DFT-r2SCAN gives Ti4Mn3Cu (Pmmm) a μ_0M_s of 0.31 T and a spin polarization P at the Fermi energy of -39 %.
DFT-r2SCAN gives La3Rh4Sn4 (I-43m) a μ_0M_s of 0.050 T and a spin polarization P at the Fermi energy of 71 %.
DFT-r2SCAN predicts that NbNi12Zn3 (P4/mmm) has a μ_0M_s of 0.24 T and a spin polarization P at the Fermi energy of -68 %.
DFT-r2SCAN predicts that Sc3Zr3FeSb2 (P-62m) has a μ_0M_s of 0.078 T and a spin polarization P at the Fermi energy of 8 %.